Relaxed structures from a DFT study of interstitial O at the perfect basal screw dislocation in AlN (P63mc)

They can include metastable forms and reference structures, such as a clean host or a free molecule. Learned potentials proposed many of the starting structures, and made any amorphous part.

The defect in the dipole's cell (Al288N288O), relaxed in r2SCAN:
577
Lattice="16.2484 -14.9327 1.5532 16.1962 14.9327 -1.5536 0 0 12.4276" pbc="T T T"
N 22.719 7.167 -0.619
Al 10.128 7.766 -0.612
Al 22.715 5.264 -0.505
Al 11.923 10.253 -0.475
Al 11.942 5.285 -0.383
N 11.925 7.181 -0.444
Al 15.53 7.77 -0.355
Al 20.928 7.766 -0.448
N 15.531 9.665 -0.37
N 20.935 9.665 -0.442
Al 17.326 10.254 -0.356
N 15.536 4.69 -0.263
N 20.916 4.697 -0.317
Al 17.328 5.284 -0.262
N 17.325 7.181 -0.348
N 17.32 12.15 -0.297
Al 15.527 12.74 -0.289
N 11.926 2.191 -0.15
N 17.311 2.198 -0.074
N 22.595 2.172 -0.149
Al 15.525 2.792 -0.106
Al 20.862 2.795 -0.129
N 15.552 -0.295 0.138
Al 17.338 0.299 0.123
Al 29.04 2.801 0.123
N 20.924 -0.312 0.223
Al 11.955 0.289 0.172
N 3.775 2.197 0.171
N 17.349 -2.784 0.301
Al 15.556 -2.192 0.277
Al 22.696 0.311 0.301
N 11.96 -2.797 0.367
Al 20.942 -2.202 0.395
N 10.196 -0.31 0.361
Al 10.174 -2.195 0.513
Al 7.444 2.786 0.51
N 10.164 -5.276 0.637
Al 22.753 -4.679 0.618
N 22.737 -2.782 0.593
N 7.441 4.682 0.572
Al 25.429 5.25 0.616
N 26.377 -5.266 0.902
O 25.123 2.335 0.906
Al 9.225 5.272 0.947
N 9.213 7.172 0.927
Al 23.638 7.756 0.906
Al 6.534 -4.678 0.95
N 6.522 -2.778 0.969
Al 26.373 -2.171 0.988
N 26.354 -0.258 1.057
N 23.622 4.72 1.072
N 20.02 7.188 1.127
Al 12.834 7.771 1.115
N 12.834 9.665 1.086
Al 20.024 10.254 1.125
N 28.162 -2.78 1.156
Al 4.731 -2.202 1.173
N 9.178 2.187 1.241
N 12.847 4.689 1.199
Al 20.017 5.294 1.233
N 14.628 7.181 1.199
Al 18.225 7.771 1.197
N 18.228 9.667 1.191
Al 14.628 10.254 1.18
N 14.623 12.152 1.248
Al 6.481 0.321 1.3
Al 28.132 0.302 1.317
Al 23.421 2.855 1.334
N 18.225 4.697 1.304
Al 14.638 5.283 1.273
Al 18.225 12.738 1.263
N 4.719 -0.305 1.364
N 31.772 -0.294 1.395
Al 1.116 0.298 1.437
Al 12.838 2.794 1.39
N 14.624 2.197 1.465
N 19.973 2.201 1.474
Al 18.2 2.797 1.464
N 14.636 -12.736 1.638
Al 18.244 -12.137 1.679
N 12.869 -0.302 1.741
N 18.235 -0.297 1.705
Al 14.648 0.296 1.674
Al 20.018 0.305 1.73
N 28.092 2.214 1.664
N 18.26 -10.239 1.827
Al 14.671 -9.65 1.834
N 14.658 -2.785 1.846
Al 18.247 -2.194 1.849
Al 4.685 2.803 1.765
N 12.878 -10.24 1.899
Al 20.051 -9.643 1.918
N 14.661 -7.754 1.909
Al 18.256 -7.163 1.926
N 18.256 -5.269 1.923
Al 14.661 -4.679 1.92
N 20.038 -2.788 1.948
Al 12.864 -2.198 1.893
Al 9.221 0.273 1.907
N 6.437 2.173 1.928
N 20.05 -7.75 2.011
Al 12.869 -7.158 1.982
N 12.868 -5.27 2.003
Al 20.051 -4.683 1.996
N 23.679 -0.272 1.981
N 9.236 -2.781 2.111
Al 26.392 2.898 2.067
N 26.386 4.747 2.148
Al 6.507 5.267 2.114
N 9.238 -7.777 2.177
Al 23.668 -7.171 2.226
N 23.673 -5.269 2.193
Al 9.246 -4.681 2.206
Al 23.66 -2.175 2.154
Al 25.463 -4.67 2.437
N 7.454 -5.271 2.48
N 25.449 -2.765 2.502
Al 7.453 -2.191 2.51
N 10.158 4.683 2.549
N 22.718 7.197 2.504
Al 10.129 7.766 2.494
Al 22.709 5.314 2.638
Al 11.929 10.25 2.631
N 3.82 -2.784 2.726
Al 29.078 -2.187 2.734
N 7.499 -0.295 2.712
Al 25.413 0.321 2.656
Al 11.943 5.285 2.724
N 11.926 7.182 2.662
Al 20.923 7.779 2.663
N 15.532 9.665 2.734
N 20.932 9.673 2.665
Al 10.153 2.797 2.782
N 15.537 4.691 2.845
N 20.922 4.709 2.796
Al 17.329 5.287 2.848
N 17.325 7.183 2.761
Al 15.531 7.77 2.752
Al 17.327 10.254 2.751
N 17.323 12.151 2.809
Al 15.53 12.739 2.817
N 29.075 -0.286 2.854
N 22.613 2.197 2.947
N 2.024 -0.296 2.965
Al 3.808 0.306 2.964
Al 30.864 0.294 2.961
N 11.927 2.191 2.957
N 17.309 2.2 3.041
Al 15.524 2.793 3.005
Al 20.86 2.811 3.001
N 17.341 -12.736 3.204
Al 15.555 -12.14 3.203
N 15.55 -0.295 3.247
Al 17.335 0.301 3.233
Al 29.075 2.802 3.236
N 20.924 -0.303 3.33
Al 11.955 0.289 3.279
N 3.776 2.197 3.275
N 15.569 -10.243 3.37
Al 17.36 -9.647 3.387
N 17.347 -2.783 3.409
Al 15.555 -2.191 3.384
Al 22.687 0.321 3.423
N 20.959 -10.232 3.47
Al 11.982 -9.622 3.484
N 17.355 -7.753 3.47
N 11.961 -7.737 3.544
Al 15.562 -7.161 3.463
N 15.56 -5.268 3.473
Al 17.354 -4.678 3.469
N 11.96 -2.798 3.474
Al 20.944 -2.199 3.502
N 10.196 -0.31 3.468
N 25.388 2.221 3.496
Al 20.96 -7.167 3.581
N 20.963 -5.269 3.565
Al 11.959 -4.689 3.565
Al 10.174 -2.195 3.619
Al 7.444 2.785 3.616
Al 10.155 -7.174 3.717
N 10.162 -5.274 3.742
Al 22.755 -4.673 3.722
N 22.74 -2.772 3.695
N 7.442 4.681 3.678
N 22.753 -7.766 3.753
Al 25.434 5.302 3.756
N 26.381 -5.267 4.006
N 9.214 7.17 4.032
Al 23.638 7.779 4.028
Al 6.533 -4.675 4.057
N 6.522 -2.775 4.075
Al 26.386 -2.186 4.095
Al 9.225 5.271 4.053
N 26.407 -0.299 4.193
N 23.662 4.701 4.169
N 20.021 7.19 4.237
Al 12.836 7.767 4.222
N 12.838 9.66 4.192
Al 20.025 10.254 4.236
N 28.177 -2.789 4.261
Al 4.73 -2.202 4.28
N 9.178 2.186 4.348
Al 23.676 2.791 4.348
N 12.848 4.689 4.306
N 14.631 7.179 4.307
Al 18.226 7.772 4.306
N 18.229 9.667 4.299
Al 14.632 10.25 4.287
Al 6.481 0.32 4.407
Al 28.17 0.292 4.432
N 18.231 4.696 4.413
Al 14.639 5.282 4.381
Al 20.022 5.297 4.35
N 14.633 12.145 4.355
Al 18.226 12.738 4.371
N 4.719 -0.304 4.471
N 31.779 -0.295 4.496
Al 1.121 0.298 4.541
Al 12.838 2.794 4.497
N 14.624 2.197 4.574
N 19.986 2.2 4.585
Al 18.209 2.797 4.576
N 14.653 -12.738 4.735
Al 18.246 -12.137 4.781
N 12.869 -0.302 4.849
N 18.238 -0.297 4.812
Al 14.647 0.297 4.782
Al 20.02 0.305 4.842
N 28.166 2.199 4.767
N 18.261 -10.238 4.93
Al 14.674 -9.645 4.94
Al 4.685 2.802 4.871
N 12.883 -10.238 5.001
Al 20.052 -9.643 5.023
N 14.662 -7.751 5.016
Al 18.256 -7.162 5.032
N 18.256 -5.268 5.029
Al 14.661 -4.678 5.027
N 14.657 -2.784 4.953
Al 12.864 -2.197 5
Al 18.248 -2.194 4.956
Al 9.221 0.272 5.014
N 6.438 2.173 5.035
Al 26.401 2.825 4.988
N 20.05 -7.75 5.116
Al 12.869 -7.155 5.091
N 12.868 -5.267 5.111
Al 20.052 -4.682 5.102
N 20.039 -2.787 5.053
N 23.703 -0.278 5.069
N 9.237 -2.78 5.218
N 26.4 4.707 5.234
Al 6.507 5.265 5.22
N 9.234 -7.74 5.298
Al 23.668 -7.173 5.331
N 23.673 -5.271 5.295
Al 9.248 -4.68 5.314
Al 23.67 -2.181 5.256
Al 25.465 -4.679 5.542
N 7.452 -5.256 5.593
N 25.454 -2.778 5.606
Al 7.453 -2.192 5.617
N 22.725 7.172 5.608
Al 10.131 7.76 5.599
N 10.157 4.683 5.656
Al 22.733 5.268 5.739
Al 11.932 10.241 5.737
N 3.821 -2.783 5.835
Al 29.088 -2.199 5.841
N 7.498 -0.296 5.819
Al 25.451 0.299 5.756
Al 11.943 5.283 5.83
N 11.928 7.179 5.768
Al 20.933 7.768 5.772
N 15.534 9.662 5.842
N 20.936 9.667 5.774
Al 10.152 2.797 5.889
N 20.937 4.701 5.902
N 17.327 7.181 5.869
Al 15.533 7.767 5.86
Al 17.329 10.253 5.859
N 17.327 12.148 5.917
Al 15.534 12.736 5.925
N 29.103 -0.303 5.964
N 22.678 2.186 6.016
N 15.54 4.69 5.952
Al 17.333 5.285 5.957
N 2.026 -0.297 6.072
Al 3.809 0.306 6.071
Al 30.882 0.292 6.068
N 11.925 2.191 6.064
N 17.316 2.199 6.149
Al 15.529 2.792 6.112
Al 20.919 2.8 6.095
N 17.351 -12.737 6.308
Al 15.569 -12.14 6.306
Al 17.337 0.3 6.341
Al 29.103 2.8 6.325
N 15.552 -0.295 6.354
N 20.94 -0.305 6.431
Al 11.955 0.289 6.386
N 3.779 2.197 6.382
N 25.415 2.193 6.446
N 15.574 -10.242 6.473
Al 17.364 -9.647 6.492
N 17.348 -2.783 6.516
Al 15.556 -2.191 6.491
Al 22.709 0.322 6.512
N 20.959 -10.232 6.576
Al 11.984 -9.632 6.59
N 17.357 -7.752 6.576
Al 15.564 -7.16 6.57
N 15.562 -5.267 6.58
Al 17.355 -4.678 6.575
N 11.961 -2.795 6.582
Al 20.95 -2.201 6.605
N 10.196 -0.309 6.576
N 11.962 -7.741 6.651
Al 20.96 -7.17 6.687
N 20.962 -5.272 6.67
Al 11.961 -4.685 6.674
Al 10.174 -2.195 6.727
Al 7.443 2.785 6.724
Al 10.162 -7.161 6.83
Al 22.755 -4.678 6.824
N 22.743 -2.779 6.793
N 7.441 4.682 6.786
Al 25.453 5.283 6.843
N 22.752 -7.769 6.858
N 10.165 -5.265 6.853
N 26.384 -5.276 7.111
N 9.215 7.17 7.14
Al 23.643 7.762 7.131
Al 6.533 -4.671 7.169
N 6.521 -2.772 7.185
Al 26.393 -2.201 7.194
Al 9.225 5.27 7.161
N 26.431 -0.318 7.285
N 23.688 4.672 7.28
N 20.024 7.181 7.343
Al 12.836 7.764 7.329
N 12.839 9.656 7.301
Al 20.026 10.25 7.343
N 28.183 -2.799 7.367
Al 4.729 -2.201 7.389
N 12.847 4.689 7.414
N 14.631 7.178 7.414
Al 18.23 7.768 7.413
N 18.23 9.664 7.407
Al 14.633 10.247 7.394
Al 6.48 0.32 7.515
Al 28.193 0.281 7.528
N 9.177 2.187 7.455
Al 23.728 2.753 7.466
N 18.238 4.693 7.519
Al 14.639 5.281 7.487
Al 20.033 5.285 7.455
N 14.635 12.142 7.462
Al 18.225 12.736 7.48
N 4.717 -0.303 7.58
N 31.786 -0.299 7.607
Al 12.837 2.794 7.604
Al 1.126 0.297 7.65
N 14.623 2.197 7.679
N 20.015 2.197 7.683
Al 18.229 2.793 7.679
N 14.681 -12.74 7.839
N 28.208 2.185 7.843
Al 18.251 -12.137 7.888
N 18.245 -0.296 7.916
Al 14.648 0.296 7.889
Al 20.031 0.303 7.943
Al 26.445 2.808 7.943
N 18.262 -10.239 8.037
Al 14.682 -9.644 8.046
N 12.869 -0.301 7.956
Al 4.683 2.802 7.98
N 12.897 -10.238 8.103
Al 20.053 -9.645 8.129
N 14.666 -7.75 8.122
Al 18.257 -7.163 8.138
N 18.256 -5.269 8.136
Al 14.662 -4.679 8.134
N 14.658 -2.785 8.06
Al 12.865 -2.196 8.108
Al 18.251 -2.195 8.061
Al 9.22 0.273 8.121
N 6.436 2.174 8.143
N 20.05 -7.752 8.222
Al 12.873 -7.158 8.197
N 12.87 -5.269 8.218
Al 20.052 -4.685 8.207
N 20.04 -2.791 8.155
N 23.711 -0.293 8.162
N 9.235 -2.78 8.327
N 26.419 4.689 8.319
Al 6.506 5.266 8.329
N 9.242 -7.753 8.399
Al 23.667 -7.18 8.436
N 23.671 -5.281 8.398
Al 9.247 -4.68 8.423
Al 23.671 -2.194 8.354
Al 25.463 -4.692 8.643
N 7.453 -5.266 8.698
N 25.453 -2.798 8.7
Al 7.453 -2.19 8.726
N 22.729 7.154 8.711
Al 10.129 7.763 8.709
Al 25.47 0.29 8.812
N 10.157 4.684 8.764
Al 22.745 5.242 8.843
Al 11.934 10.237 8.845
N 3.821 -2.786 8.944
Al 29.091 -2.206 8.947
N 7.498 -0.294 8.927
Al 11.942 5.284 8.938
N 11.927 7.181 8.877
Al 20.937 7.759 8.877
N 20.938 9.661 8.88
Al 10.152 2.798 8.996
N 20.942 4.691 9.011
N 17.325 7.179 8.973
Al 15.531 7.767 8.967
N 15.532 9.662 8.952
Al 17.327 10.252 8.966
N 17.322 12.149 9.025
Al 15.528 12.737 9.035
N 29.108 -0.311 9.072
N 15.538 4.689 9.057
Al 17.331 5.283 9.059
N 2.024 -0.297 9.184
Al 3.807 0.306 9.181
Al 30.885 0.289 9.176
N 11.925 2.191 9.171
N 17.315 2.196 9.245
N 22.698 2.165 9.16
Al 15.529 2.791 9.214
Al 20.937 2.787 9.207
N 17.359 -12.738 9.417
Al 15.58 -12.141 9.413
Al 17.34 0.298 9.444
N 25.458 2.166 9.357
Al 29.118 2.792 9.413
N 15.554 -0.295 9.459
N 20.936 -0.315 9.533
Al 11.955 0.29 9.493
N 3.776 2.197 9.492
N 15.577 -10.243 9.582
Al 17.366 -9.647 9.6
N 17.35 -2.784 9.621
Al 15.557 -2.192 9.598
Al 22.708 0.301 9.609
N 20.958 -10.232 9.684
Al 11.994 -9.636 9.69
N 17.358 -7.753 9.684
Al 15.565 -7.161 9.678
N 15.562 -5.268 9.687
Al 17.356 -4.679 9.682
N 11.961 -2.797 9.688
Al 20.947 -2.208 9.708
N 10.196 -0.31 9.683
N 11.967 -7.744 9.757
Al 20.958 -7.172 9.794
N 20.959 -5.277 9.777
Al 11.962 -4.688 9.781
Al 10.175 -2.195 9.835
Al 7.443 2.785 9.832
Al 10.165 -7.169 9.934
Al 22.752 -4.69 9.926
N 22.737 -2.799 9.888
N 7.441 4.682 9.894
Al 25.444 5.27 9.935
N 22.753 -7.766 9.968
N 10.166 -5.272 9.959
N 26.38 -5.269 10.223
N 9.213 7.173 10.248
Al 23.643 7.757 10.23
Al 6.535 -4.675 10.273
N 6.522 -2.776 10.292
Al 26.393 -2.234 10.279
N 26.429 -0.361 10.343
Al 9.225 5.272 10.269
N 23.69 4.651 10.394
N 20.019 7.18 10.445
Al 12.835 7.767 10.439
N 12.835 9.661 10.413
Al 20.026 10.249 10.447
N 28.185 -2.806 10.473
Al 4.73 -2.202 10.496
N 12.847 4.689 10.52
N 14.629 7.179 10.521
Al 18.226 7.769 10.517
N 18.229 9.665 10.513
Al 14.628 10.251 10.503
Al 6.48 0.321 10.622
Al 28.182 0.269 10.625
N 9.177 2.187 10.562
Al 23.755 2.703 10.644
N 18.228 4.692 10.623
Al 14.638 5.282 10.593
Al 20.021 5.285 10.551
N 14.623 12.147 10.572
Al 18.225 12.737 10.586
N 4.718 -0.304 10.687
N 31.774 -0.297 10.724
Al 12.838 2.794 10.71
Al 1.117 0.297 10.762
N 14.624 2.197 10.784
N 19.986 2.188 10.774
Al 18.212 2.792 10.776
N 14.69 -12.744 10.944
N 28.218 2.172 10.931
Al 26.496 2.819 10.851
Al 18.245 -12.139 11.001
N 18.241 -0.3 11.023
Al 14.649 0.296 10.994
Al 20.028 0.296 11.046
N 18.261 -10.24 11.148
N 12.87 -0.302 11.062
Al 4.684 2.803 11.088
N 12.895 -10.246 11.212
Al 14.681 -9.647 11.154
Al 20.051 -9.645 11.239
N 14.666 -7.753 11.23
Al 18.257 -7.163 11.247
N 18.256 -5.269 11.244
Al 14.662 -4.68 11.241
N 14.658 -2.786 11.167
Al 12.865 -2.197 11.214
Al 18.25 -2.196 11.168
Al 9.221 0.273 11.228
N 20.05 -7.752 11.332
Al 12.872 -7.161 11.305
N 12.869 -5.272 11.326
Al 20.052 -4.685 11.315
N 20.042 -2.791 11.264
N 23.645 -0.345 11.267
N 6.437 2.173 11.25
N 9.236 -2.782 11.433
N 26.408 4.646 11.419
Al 6.507 5.268 11.436
N 9.244 -7.766 11.502
Al 23.667 -7.172 11.546
N 23.671 -5.267 11.511
Al 9.248 -4.682 11.528
Al 23.639 -2.223 11.459
N 7.455 -5.271 11.802
Al 25.464 -4.676 11.759
N 25.449 -2.767 11.816
Al 7.454 -2.192 11.832
Al 25.417 0.139 11.824
N 25.227 2.023 11.883
N 10.157 4.683 11.871
N 3.82 -2.787 12.049
N 7.499 -0.296 12.033
Al 29.077 -2.197 12.058
Al 10.153 2.798 12.103
N 29.072 -0.298 12.191
N 2.024 -0.297 12.29
Al 3.806 0.306 12.287
Al 30.858 0.295 12.289
N 17.344 -12.737 12.531
Al 15.558 -12.144 12.533
N 15.57 -10.246 12.694
Al 17.361 -9.649 12.709
N 20.959 -10.231 12.792
Al 11.984 -9.641 12.799
N 17.356 -7.754 12.791
Al 15.564 -7.162 12.786
N 15.562 -5.269 12.795
Al 17.355 -4.679 12.79
N 11.96 -7.751 12.864
Al 20.959 -7.169 12.902
N 20.961 -5.272 12.886
Al 11.96 -4.688 12.886
Al 10.16 -7.173 13.039
N 22.753 -7.764 13.075
